formula; space group; case; method; remark; result; experimental value
Pb15Zr16O48Te; C2, No. 5; (10-1)-oriented surface; r²SCAN; -; γ_surf 1.06 J/m^2; -
WTi19Li9Na2B48; P6/mmm, No. 191; -; r²SCAN; -; "area-weighted mean surface energy from the Wulff construction 0.62 J/m^2; proportion of the equilibrium particle surface occupied by the dominant facet type 85 %; particle flatness (Wulff model) 11.28; elongation of the equilibrium crystal habit 1"; -
Pt3Co4; Cmmm, No. 65; -; r²SCAN; -; average volume per atom 13.0 Å³ per atom; -
cubic Cr3B7O13Br boracite; -; -; r2SCAN+U; -; calculated minimum direct energy gap 2.55 eV; -
W3Mg3La4O18; C2/m, No. 12; -; HSE; -; magnetization M 0.00 μ_B/atom; -
Ti8C7N; P4332; -; r²SCAN; -; incompressibility 269 GPa; -
BeIr5Mg2B2; P4/mbm, No. 127; (100)-oriented surface; r²SCAN; -; γ_surf 2.36 J/m^2; -
TaTiZrSrN4; R3m, No. 160; -; r²SCAN; -; calculated energy band gap 0.00 eV; -
PbF3; P-31c, No. 163; -; HSE06+D3; -; E_form -2.03 eV/atom; -
thorium dioxide; Fm-3m, No. 225; (111)-oriented surface; r²SCAN; -; IP 6.16 eV; -
CuDyO2; P63/mmc, No. 194; -; HSE; 4f levels left out; "calculated minimum direct energy gap 4.04 eV; calculated fundamental gap including spin–orbit effects 3.91 eV"; -
titanium(III) oxide; Immm, No. 71; (001)-oriented surface; r²SCAN; -; γ_surf 1.27 J/m^2; -
SnHgCu2Te2Se2; C2, No. 5; -; r2SCAN+rVV10; -; E_form -0.23 eV/atom; -
titanium tritelluride; P21/m, No. 11; (001)-oriented surface; r2SCAN+D4; -; WF 4.79 eV; -
SnRu2Sc; Fm-3m, No. 225; -; r²SCAN; -; average volume per atom 16.2 Å³ per atom; -
TaMgF7; Imma, No. 74; -; r2SCAN+rVV10; -; incompressibility 24 GPa; -
ReBaO3; P63/mmc, No. 194; (11-26)-oriented surface; r²SCAN; -; γ_surf 1.31 J/m^2; -
Sn5Zn5MnSiSb3As9; P1, No. 1; -; r2SCAN+rVV10; -; average volume per atom 25.9 Å³ per atom; -
barium tetragermanate; C2, No. 5; spin polarization neglected; r²SCAN; -; "crystal density 5.20 g/cm3; cohesive energy 5.15 eV/atom"; BaGe4O9 (hexagonal): density = 5.09 g/cm³
AlCa3O; Pm-3m, No. 221; -; r²SCAN; the magnetic order is undecided; magnetization M 0.10 μ_B/atom; -
Zr2CeN4; Pnma, No. 62; (102)-oriented surface; r²SCAN; -; γ_surf 1.43 J/m^2; -
Ni4MgGe2; I4/mcm, No. 140; -; a learned potential, on a structure that the potential relaxed and DFT didn't; -; "volume after relaxation with a machine-learning interatomic potential instead of DFT 13.34 Å³ per atom; MLIP formation energy (MLIP-relaxed structure, no DFT relaxation) -0.312 eV/atom; MLIP energy above competing phases (MLIP-relaxed structure, no DFT relaxation) 77 meV per atom"; -
Nb5Co; Cmmm; -; r²SCAN; -; magnetization M 0.00 μ_B/atom; -
AlPtBa; P-6m2, No. 187; -; r²SCAN; -; "modulus of elasticity in shear 8 GPa; Young's modulus 24 GPa"; -
Al2CuAgSe4; I-42m, No. 121; (105)-oriented surface; r²SCAN; -; γ_surf 0.44 J/m^2; -
KBa7Hf4Ta4O24; P-43m; neutral O vacancy; r²SCAN; -; change in total supercell magnetisation on introducing a vacancy 0.00 Bohr magnetons; -
LiGeSiN3; Cc; -; G0W0 with spin-orbit coupling; -; calculated energy band gap 5.94 eV; -
Ga13In14Sb2P27; R3, No. 146; -; r2SCANh; -; E_form -0.38 eV/atom; -
TiSr4O6; R-3c, No. 167; (11-20)-oriented surface; r²SCAN; on (11−20), C next to Sr, H to O; r2SCAN energy of CH4 fragments coadsorbed on neighboring sites 0.40 eV; -
BaHg3ZnTe5; P212121; -; r2SCAN+rVV10; -; E_form -0.59 eV/atom; -
ZnSrSi; I41md, No. 109; -; r²SCAN; -; "modulus of elasticity in shear 39 GPa; Young's modulus 94 GPa"; -
Hf2MnN4; Fd-3m, No. 227; -; r²SCAN; -; magnetization M 0.43 μ_B/atom; -